First-principles data

| crystal | symmetry | theory | remark | enthalpy of formation [eV atom⁻¹] | lab value |
|---|---|---|---|---|---|
| hexagonal TiSiC2 | #186 | PBE | - | -0.11 | - |
| tetragonal AlVS4 | #82 | PBEsol | - | -0.73 | - |
| trigonal TaZrSe4 | #164 | LDA | doubtful: it includes the strain energy of another functional's geometry | -0.98 | - |
| monoclinic MnPt3Ni2 | #10 | PET-OMat-S (machine-learned potential) | - | -0.21 | - |
| rhombohedral copper zirconate | #146 | PBEsol | not the ground state | -2.14 | - |
| rhombohedral La2PtGeO6 | #148 | r²SCAN+rVV10 | doubtful: it includes the strain energy of another functional's geometry | -2.43 | - |
| rhombohedral NaICl2 | #166 | SCAN | - | -1.06 | - |
| hexagonal InGaTe3 | #194 | PBE | doubtful: it includes the strain energy of another functional's geometry | -0.09 | - |
| CsK2Mn3F9 | P63/mmc | PBE+U | - | -3.00 | - |
| HfZrSi2O8 | C2/m | WC | doubtful: it includes the strain energy of another functional's geometry | -3.08 | - |
| trigonal ZrNb4VN6 | #156 | PBEsol | - | -1.32 | - |
| TaSe2 | P63/mmc | PBE+D3(BJ) | - | -0.80 | - |
| tetragonal H4ScNF4 | #140 | r²SCAN+rVV10 | doubtful: it includes the strain energy of another functional's geometry | -2.28 | H4ScNF4 (phase not stated): formation enthalpy = -2163 kJ/mol, or -2.242 eV/atom (298 K) |
| orthorhombic Ti2NbVSe8 | #47 | PBE | - | -0.79 | - |
| trigonal ReSTe | #156 | PBE | doubtful: it includes the strain energy of another functional's geometry | 0.05 | - |
| Ca2MgMn2O7 | I4/mmm | PBE+U | - | -2.41 | - |
| orthorhombic ordered Ba0.5Ca0.5ZrO3 | #38 | PBE | - | -3.23 | - |
| tetragonal Sr2TiFeO6 | #123 | PBE | doubtful: it includes the strain energy of another functional's geometry | -2.56 | - |
| monoclinic Bi2CTe | #8 | SevenNet-l3i5 (machine-learned potential) | - | 0.76 | - |
| rhombohedral Sb4Ga3P5As2 | #160 | PET-OMAD-S (machine-learned potential) | - | 0.06 | - |
| monoclinic Zn2HgSn | #8 | vdW-DF2 | doubtful: it includes the strain energy of another functional's geometry | 0.31 | - |
| Nb4W2C3 | C2/m | PBE | - | -0.41 | - |
| tetragonal ordered Sr0.5Ca0.5HfO3 | #121 | PBE | doubtful | -3.30 | - |
| PbRu3O8 | C2/m | r2SCAN | doubtful: it includes the strain energy of another functional's geometry | -1.13 | - |